Computed values

Q: What does HISS give for N_O near the a-HfO2/a-InGaZn4O7 interface (2.7 Å into the amorphous InGaZn4O7 from interface 1) (remark: one site in one model; one charge is only metastable; the glass itself may hold the carrier; includes a wider rearrangement of the stack; an unsure charge correction; its depth differs with its charge; the same calculation in HSE06 missed its lab check)?
A: The Et − Ev (+3/+2), a-InGaZn4O7 is 3.52 eV.

Task: estimate the RPBE//rev-vdW-DF2 result for AlI3* → AlI2* + I*, Al/Ni-terminated NiAl(110), 1.2 iPr-dad nm⁻² precoverage (1.64 nm² cell, iPr-dad: 1,4-diisopropyl-1,4-diazabutadiene) (remark: an adsorbed state may be short-lived; an earlier saddle may be higher).
Answer: transition-state energy relative to the adsorbed reactant 0.16 eV

Task: estimate the r2SCAN+rVV10 result for the reaction Nb-O + HF → Nb-F + H-O of one molecule with one Nb-O bond in glassy Nb2O5 (at one 1.88 Å bond picked for a low product, with the attacked Nb bonded to 5 O, and the leaving O to 2 Nb at an angle of 99° to the bond, before the molecule comes) (remark: a learned potential made the glass).
Answer: Bader charge on Nb at the site of attack 2.70 e and partial charge (Bader) on the leaving O -1.07 e

Task: estimate the G0W0@ωB97X-D3(BJ)//ωB97X-D3(BJ) result for gaseous SiCl(NMe2)2 (name: chlorobis(dimethylamido)silicon) (remark: not checked against measurements).
Answer: EB of occupied level 19 (numbered from the HOMO, degenerate levels grouped) 20.5 eV, EB of occupied level 20 (numbered from the HOMO, degenerate levels grouped) 21.1 eV, EB of occupied level 21 (numbered from the HOMO, degenerate levels grouped) 23.1 eV, EB of occupied level 22 (numbered from the HOMO, degenerate levels grouped) 24.6 eV, EB of occupied level 23 (numbered from the HOMO, degenerate levels grouped) 27.8 eV and EB of occupied level 24 (numbered from the HOMO, degenerate levels grouped) 28.2 eV

Q: What does PBEsol ΔSCF on r2SCAN+rVV10 geometries give for a Hf atom (bonded to 4 Cl, and to 5 Cu of the surface) of intact adsorbed HfCl4 on bare (100)-oriented copper surface (coverage 0.99 per nm²) (remark: its lab check passed, but had no case like this; its calibration, in a metal, may not carry over; less sure for a transition metal in a compound)?
A: The EB(Hf 4f7/2) (EF = 0, calibrated to one experimental line) is 15.73 eV.

Q: What does r2SCAN molecular dynamics give for one impact of a neutral 5 eV Cl atom on bare W(110) (incident along the normal, on a line that passes 0.87 Å from W at the top and 0.84 Å from W 2.1 Å below the top, slab at 0 K) (remark: not checked against measurements; a longer run might end differently; one trajectory, not a mean)?
A: The z_top − z_Cl for the Cl that stays, relaxed, with z_top the host's highest atom is -1.9 Å and the count of broken slab bonds among the remaining atoms after relaxation is 0.00.

Task: estimate the HISS result for a missing indium atom adjacent to a silicon atom occupying a gallium lattice site in monoclinic InGaZnO4 (P2/m, no. 10) (with its cations ordered, on the In site with 6 O neighbours at a mean 2.19 Å, net spin 1 μB at charge -1 and 0 μB at charge -2) (remark: such barriers missed their lab check, and real ones can be far lower).
Answer: classical electron-capture energy barrier from the crossing of the configuration-coordinate curves, initial charge -1 0.12 eV, Marcus electron-capture barrier, q = -1 0.14 eV and nonradiative hole capture barrier in the Marcus approximation, charge state -2 before capture 0.04 eV

Task: estimate the HSE06 result for an As vacancy near the interface of pseudomorphic Al0.25Ga0.75As on GaAs(001) (3.5 Å into the GaAs from interface 1, at a site bonded to 4 Ga) (remark: one site in one model; a metastable level; this method missed its lab check).
Answer: vertical trap level above EV of GaAs, charge state +1 → 0 1.15 eV, reorganization energy in the final charge state, q = +1 → 0 0.40 eV, vertical trap level above EV of GaAs, charge state 0 → +1 0.37 eV, reorganization energy in the final charge state, q = 0 → +1 0.38 eV and mass-weighted displacement ΔQ between charge states +1 and 0 6.4 amu^½ Å

Q: What does r2SCAN give for La-substituted polar orthorhombic HfO2 with La on 12.5% of cation sites and 3.12% of the O sites vacant to compensate it ((001) film at +2% biaxial strain, one quasi-random Hf28La4O62 cell, single domain, axis 1 the long one and 3 along the polarization as counted from fluorite) (remark: not checked against measurements; the polar phase is strongly distorted)?
A: The effective d33 of a film clamped by its substrate, along the film normal is -5.09 pm/V.

Q: What does HSE06 ΔSCF on r2SCAN+rVV10 geometries give for an O atom (in CHO2; bonded to C, and to Y of the surface) of reacted HCOOH (split into CHO2 (on Y) and H (on O)) on clean bixbyite Y2O3(111) surface (coverage 0.52 per nm²) (remark: its lab check passed, but had no case like this; other products may be lower; less sure, as electrons probably drifted into a level that the hole pulls down)?
A: The O 1s core ionization energy (relative to the vacuum level of the surface with no adsorbate, calibrated using one experimental peak) is 537.11 eV and the O 1s relative binding energy (substrate line set to zero) is 3.36 eV.

Task: estimate the PBEsol ΔSCF on r2SCAN+rVV10 geometries result for a surface Ti atom (bonded to 5 N, and to Si of the adsorbate; level with the adsorbate-free surface's top heavy atom) beside the adsorbed product of the step SiH(NMe2)3 → SiH(NMe2)2* + NMe2* on clean TiN(100) (coverage 0.86 per nm²) (remark: its lab check passed, but had no case like this; the program warned about the relaxation's electronic state; its calibration, in a metal, may not carry over; the product may have lower forms).
Answer: EB(Ti 2p3/2) (EF = 0, calibrated to one experimental line) 454.71 eV

Task: estimate the r2SCAN+rVV10 result for an m-HfO2 (-111) slab in vacuum (P21/c, 6 cation layers) (with 2 H2O taken up on each face, doped with 2 Al for Hf and 1 O vacancy per 44 Å² cell, dopants in the outermost cation layer) (remark: not checked against measurements; includes a lasting rearrangement of the host).
Answer: ΔE_sol vs. corundum and monoclinic HfO2 0.409 eV per Al

Task: estimate the rev-vdW-DF2//r2SCAN+rVV10 result for the ligand transfer F* + Al(CH3)3 → CH3* + AlF(CH3)2, which hands CH3 to a top Zr atom (originally bonded to 6 F) on β-ZrF4 (-111) surface (1.80 nm² cell) (remark: not checked against measurements).
Answer: initial-state adsorption energy E_ads (negative values indicate binding) -0.55 eV, ΔEr from isolated reactants to desorbed products 0.36 eV, reaction energy before product desorption, relative to the separated reactants -0.87 eV and E_des of the gaseous product 1.23 eV

Q: What does DD-r2SCAN give for Zr on Si's site next to a vacancy of O in α-quartz SiO2 (P3221) (net spin 0 μB at charge +2 and 1 μB at charge +1, in a metastable form at charge +2) (remark: one charge is never the lowest (negative U))?
A: The (+/2+) defect level above the top of the valence band is 4.84 eV and the (+/2+) defect level below the bottom of the conduction band is 5.74 eV.

Task: estimate the HSE06 result for a silver atom occupying a gallium lattice site in beta-Ga2O3 (charge 0, spin 1, on the Ga site with 6 O at a mean 2.00 Å, about Cs symmetry, nucleus: Ga with 6 O at 1.93 to 2.06 Å, 3.08 Å from the atom with the most spin, mean of 2 alike).
Answer: ⁶⁹Ga quadrupolar coupling constant CQ -5.62 MHz, asymmetry parameter η 0.81, net unpaired spin inside the atomic Voronoi polyhedron -0.002 electrons, local s-channel spin population (PAW-sphere projection) -0.002 electrons and p-projected spin magnetization within the atom's PAW sphere -0.002 electrons

Q: What does LDA + Kubo-Greenwood on PBEsol geometries give for non-crystalline Ta48Ti12N40 (melt-quenched, atoms at rest) (remark: the same calculation in r2SCAN missed its lab check on glasses; one sample is partly crystalline; a learned potential made the glass)?
A: The residual (temperature-independent) part of the resistivity is 215 micro-ohm cm.